Computed values

At the DFT-r2SCAN level, a vacancy of Cd next to interstitial H in zinc-blende CdTe (F-43m) (charge +1, Cs symmetry, local vibrational mode: the highest of 3 found about its light atoms, mainly a stretch of Te-H) shows an anharmonic fundamental wavenumber (along this mode alone) of 1987 cm-1, an anharmonic first-overtone wavenumber of 3882 cm-1, an anharmonic fundamental wavenumber (with D in place of H) of 1430 cm-1, an anharmonic H/D wavenumber ratio of 1.390 and an anharmonic change of the wavenumber (from the harmonic one) of -4.3 %.